Simulation summary

transition-state theory on RPBE//r2SCAN+rVV10 predicts that the reaction H2O(g) → OH* + H* (dissociative adsorption) at neighbouring atoms of two dimers in one row (bare Si and bare Si) on clean Si(001)-2×1 (2.36 nm² cell) (remark: r2SCAN+rVV10 missed its lab check on barriers; the path was followed in a higher electronic state) has a log10 of the rate of crossing the barrier in s⁻¹ (from the gas at 1 Torr, per free site, 600 °C) of 2.8, a log10 of the rate of crossing the barrier in s⁻¹ (from the gas at 1 Torr, per free site, 800 °C) of 2.7, a log10 of the rate of crossing the barrier in s⁻¹ (from the gas at 1 Torr, per free site, 1000 °C) of 2.7, a log10 of the rate constant of crossing the barrier in s⁻¹ (from the adsorbed state, 400 °C) of 10.9, a log10 of the rate constant of crossing the barrier in s⁻¹ (from the adsorbed state, 600 °C) of 11.2 and a log10 of the rate constant of crossing the barrier in s⁻¹ (from the adsorbed state, 800 °C) of 11.5.
transition-state theory on ωB97M-V//r2SCAN+rVV10 predicts that the etch step (*CH2)(*O)2SiF + H2O(g) → (*O)2SiF(OH) + *CH3 (H2O breaking the Si-C back bond; CH2 in place of one of the site's O neighbours) on OH-covered SiO₂ (101) surface (α-cristobalite model) with 4.9 (Si-O)3Si-OH groups per nm² (1.63 nm² cell) (remark: r2SCAN+rVV10 missed its lab check on barriers) has a log10 of the rate of crossing the barrier in s⁻¹ (from the gas at 1 Torr, per free site, 25 °C) of -31.8, a log10 of the rate of crossing the barrier in s⁻¹ (from the gas at 1 Torr, per free site, 250 °C) of -17.4, a log10 of the rate of crossing the barrier in s⁻¹ (from the gas at 1 Torr, per free site, 600 °C) of -9.6, a log10 of the rate constant of crossing the barrier in s⁻¹ (from the adsorbed state, 25 °C) of -29.1, a log10 of the rate constant of crossing the barrier in s⁻¹ (from the adsorbed state, 250 °C) of -11.3 and a log10 of the rate constant of crossing the barrier in s⁻¹ (from the adsorbed state, 600 °C) of -1.9.